DFT results

RPBE gives C at the asymmetric 35.4° grain boundary (1 -4 1)/(-11 -4 5) (Σ27) in fcc Cu (energetically lowest configuration sampled, 9.83 solute atoms per square nanometre) (remark: not checked against measurements; the solute changed the boundary's structure; a lower structure may exist) an average E_seg per solute atom with respect to the preferred site in bulk Cu, negative if bound of -1.34 eV.